Calculated properties

MoW3 (P2/m, No. 10) by PBEsol + SOC => plasma energy 7.2 eV, root mean square Fermi speed 0.84 ×10⁶ m/s, states of both spins at Fermi level 0.44 per eV per atom, electron phonon coupling lambda 0.29, transport electron phonon coupling 0.28, phonon energy below which half of the transport coupling lies 21 meV
cadmium telluride by r2SCAN and r2SCAN+rVV10 => static dielectric constant 10.5 [expt.: static permittivity = 10.2 (zincblende, 300 K)]
4H-Mn2SrBaO6 by r2SCAN+U => magnetic moment 0.00 μB/atom
Ga4SiO8 (C2/m, No. 12), n-type carriers by HSE06 + SOC => highest power factor over relaxation time (300 K) 2.4 ×10¹⁰ W/(m K² s), highest power factor over relaxation time (600 K) 6.6 ×10¹⁰ W/(m K² s), highest power factor over relaxation time (900 K) 12 ×10¹⁰ W/(m K² s)